{"formula": "LiTi8O13", "sg": "R-3, rhombohedral", "case": "pressure: 8 GPa", "xc": "GFN1-xTB (tight binding)", "DOS near EF (about ±0.4 eV) [states/eV per atom]": 0.915}
{"formula": "Fe8Co5Pd3", "sg": "Cmm2, orthorhombic", "case": "-3% equibiaxial strain in (001)", "xc": "PBE", "DOS near EF (about ±0.4 eV) [states/eV per atom]": 0.839, "spin polarisation near the Fermi level [%]": -56.73, "highest spin moment of any atom [μ_B]": 2.821, "strain energy [meV atom⁻¹]": 20.14, "mean biaxial stress (tension positive) [GPa]": -8.346}
{"formula": "Ti3W3Al2C4", "sg": "P3m1, trigonal", "case": "constrained to the Zr3W3Al2C4 lattice", "xc": "LDA", "DOS near EF (about ±0.4 eV) [states/eV per atom]": 0.463}
{"formula": "W2Sn2SeTe7", "sg": "Pm, monoclinic", "xc": "rev-vdW-DF2", "DOS near EF (about ±0.4 eV) [states/eV per atom]": 0.542}
{"formula": "W3SnS5Se3", "sg": "P3m1", "case": "-1.5% uniaxial strain along [11-20]", "xc": "LDA", "DOS near EF (about ±0.4 eV) [states/eV per atom]": 0.174}
{"formula": "Cu6InAuS4", "sg": "R-3, rhombohedral", "xc": "r²SCAN", "remark": "doubtful", "DOS near EF (about ±0.4 eV) [states/eV per atom]": 0.169}
{"formula": "ordered W0.5Mo0.5N", "sg": "P3m1, trigonal", "case": "+1.5% biaxial strain parallel to (0001), zero out-of-plane strain", "xc": "PBE", "DOS near EF (about ±0.4 eV) [states/eV per atom]": 0.401, "mean biaxial stress (tension positive) [GPa]": 10.25}
{"formula": "titanium aluminium carbide 312 MAX phase", "xc": "r²SCAN+SOC", "DOS near EF (about ±0.4 eV) [states/eV per atom]": 0.298}
{"formula": "MnMoP2", "sg": "P-6m2, hexagonal", "case": "pressure: 3 GPa", "xc": "LDA", "DOS near EF (about ±0.4 eV) [states/eV per atom]": 0.570, "highest spin moment of any atom [μ_B]": 1.258}
{"formula": "HfTi2Nb3C5N", "sg": "Cm, monoclinic", "case": "applied [001]–[010] shear of +2.25%", "xc": "PBEsol", "DOS near EF (about ±0.4 eV) [states/eV per atom]": 0.296, "strain energy [meV atom⁻¹]": 4.104, "shear stress τ [GPa]": 5.406}
{"formula": "WZrTe4", "sg": "P21/m", "xc": "optB88-vdW", "DOS near EF (about ±0.4 eV) [states/eV per atom]": 0.379}
{"formula": "Zn3Al2Ge3N8", "sg": "Cmm2, orthorhombic", "case": "+1.5% equibiaxial strain in (001)", "xc": "LDA", "DOS near EF (about ±0.4 eV) [states/eV per atom]": 0.022}
{"formula": "Zr5HfCN5", "sg": "P3m1, trigonal", "case": "+1.5% uniaxial strain parallel to [1-100]", "xc": "AM05", "DOS near EF (about ±0.4 eV) [states/eV per atom]": 0.293}
{"formula": "Li13Ge5", "sg": "P-3m1, trigonal", "xc": "PBE", "DOS near EF (about ±0.4 eV) [states/eV per atom]": 0.163}
{"formula": "MoTiS4", "sg": "P-3m1, trigonal", "case": "+3% equibiaxial strain in (0001)", "xc": "GFN1-xTB (tight binding)", "remark": "doubtful: it relaxed to a cell whose proportions differ from the given one's by over 8%", "DOS near EF (about ±0.4 eV) [states/eV per atom]": 0.510, "strain energy [meV atom⁻¹]": 17.02, "mean biaxial stress (tension positive) [GPa]": 4.776}
{"formula": "Ti4Nb2C3N3", "sg": "Pm, monoclinic", "case": "-0.8% equibiaxial strain in (001)", "xc": "PBE", "DOS near EF (about ±0.4 eV) [states/eV per atom]": 0.332}